With DFT-PBEsol, we obtain for V2GaSi3 [Fdd2] (remark: doubtful: the reference from which the result counts may be unsound) a mixing energy relative to VGa2 and VSi2 in the Fddd structure of -14.58 meV/atom.